crystal & system & theory & remark & result \\
\hline
interstitial O in amorphous In-Ga oxide (In:Ga = 2:1) & at a site where it rests at charge 0 as a peroxide ion, with O bonded to In at 2.10 Å, In at 2.12 Å, and O bonded to In at 2.27 Å, In at 2.33 Å & DFT-r2SCAN & a learned potential made the glass; not checked against measurements, and a related check on crystals missed; a single hole may be bound too weakly; one site in one model & (0/-) level's depth below the conduction band minimum 0.36 eV; (-/2-) level's depth below the conduction band minimum 0.90 eV; (0/-) level relative to the valence band maximum 1.14 eV; (-/2-) level relative to the valence band maximum 0.60 eV \\
oxygen interstitial (O_i) in a-In-Ga-Zn-O with In:Ga:Zn = 2:3:1 & at a site where it rests at charge 0 as a peroxide ion, with O bonded to In at 2.16 Å, In at 2.26 Å, and O bonded to In at 2.16 Å, In at 2.24 Å & DFT-r2SCAN & a learned potential made the glass; not checked against measurements, and a related check on crystals missed; the RPA puts such levels lower in energy; one site in one model & (0/2-) level's depth below the conduction band minimum 1.21 eV \\
interstitial molecular O$_{2}$ in amorphous In-Ga-Zn-O with In:Ga:Zn of 10:1:1 & at a site beside a void where it rests at charge 0 as a triplet O2 molecule, with O bonded to Zn at 2.32 Å, and O bonded to no metal & DFT-HSE06 & a learned potential made the glass; not checked against measurements, and a related check on crystals missed; one site in one model & (0/2-) level's depth below the conduction band minimum 0.13 eV; (0/-) level's depth below the conduction band minimum 0.31 eV; (-/2-) level's depth below the conduction band minimum -0.06 eV \\
O interstitial in amorphous Ga-Zn-O (Ga:Zn = 5:1) & at a site where it rests at charge 0 as a peroxide ion, with O bonded to Ga at 1.88 Å, Zn at 2.33 Å, and O bonded to Ga at 1.96 Å, Zn at 2.05 Å & DD-PBE0 & a learned potential made the glass; not checked against measurements, and a related check on crystals missed; one site in one model & (0/2-) level's depth below the conduction band minimum 1.89 eV; (0/2-) level relative to the valence band maximum 2.79 eV \\
an O vacancy in amorphous InGaZnO4 of low density (4.75 g/cm³) & mean over samples & DFT-r2SCAN & a learned potential made the glass; not checked against measurements; the RPA puts such levels lower in energy & CTL (+2/0) depth from the CBM, most stable site at each charge -0.02 eV \\
oxygen interstitial (O_i) in a-In-Ga-Zn-O with In:Ga:Zn = 5:1:3 & at a site where it rests at charge 0 as a peroxide ion, with O bonded to Zn at 1.97 Å, In at 2.35 Å, and O bonded to In at 2.11 Å, In at 2.16 Å & DFT-HSE06 & a learned potential made the glass; not checked against measurements, and a related check on crystals missed; the RPA puts such levels lower in energy; one site in one model & (0/2-) level's depth below the conduction band minimum 0.56 eV \\
N on O's site in amorphous In-Ga-Zn oxide (In:Ga:Zn = 2:1:3) & at an O site originally bonded to Zn at 1.88 Å, Zn at 1.92 Å, In at 2.04 Å & HSE06 (relaxed in HSE06) & a learned potential made the glass; not checked against measurements, and a related check on crystals missed; one site in one model; includes a lasting rearrangement of the glass & (+/0) level's depth below the conduction band minimum -0.13 eV; (+/-) level relative to the valence band maximum 2.29 eV; (+/0) level relative to the valence band maximum 2.44 eV \\
interstitial O in amorphous In-Zn oxide (In:Zn = 1:1) & at a site where it rests at charge 0 as a peroxide ion, with O bonded to Zn at 2.04 Å, In at 2.21 Å, Zn at 2.27 Å, and O bonded to Zn at 2.07 Å, In at 2.17 Å, Zn at 2.28 Å & HSE06 (relaxed in HSE06) & a learned potential made the glass; not checked against measurements, and a related check on crystals missed; the RPA puts such levels lower in energy; one site in one model & (0/2-) level's depth below the conduction band minimum 0.50 eV \\